DFT-PBEsol run on MoAlGe (P3_212), Ga_Ge, site fraction 1/9 finished: ΔE_sub = 0.31 eV
DFT (r2SCAN) run on PtPdNi2Si4 (Pm), Au_Pt, site fraction 1/4 (remark: doubtful: it includes the strain energy of another functional's geometry) finished: ΔE_sub = 2.11 eV